Simulation summary

LDA on r2SCAN+rVV10 geometries predicts that a substrate-free TiO$_2$ film (tetragonal rutile, P42/mnm) with (110) orientation and 6 layers of cations (p(2×1), clean surfaces, 1 Zr on Ti sites per 38 Å², dopants one cation layer below the surface) (remark: the same calculation in r2SCAN+rVV10 missed its lab check) has a segregation energy from the film's middle (negative if favorable) of -0.027 eV per Zr.